First-principles data

4H-SiC (space group P63mc), Li on C's site, 4H polytype, quasi-cubic (k) C site, charge +3, Li relaxed off the site, like an interstitial beside a vacancy, no free-carrier scattering, 1e20 defects/cm³, averaged over directions; PBEsol (partly with r2SCAN force constants) + T-matrix and Boltzmann transport (remark: the same calculation in r2SCAN missed its lab check on dopants that give free carriers; the defect's scattering is probably a little low; from a small supercell, whose images affect the defect strongly); LTC at 300 K with the defect modelled solely by changes in interatomic force constants: 154 W m⁻¹ K⁻¹